Calculations on a selenium substitutional on iodine (Se_I) (site 2 of 3) in SnI2 (tin iodide) (C2/m, No. 12) (1 out of 18) with rVV10 yield an a-axis length of 14.18 angstrom, a b of 4.483 angstrom, a cell length c of 10.85 angstrom, an average distance from the dopant site to its 2 nearest neighbors of 2.773 angstrom and a lattice volume change on a per-atom basis of -2.967 %.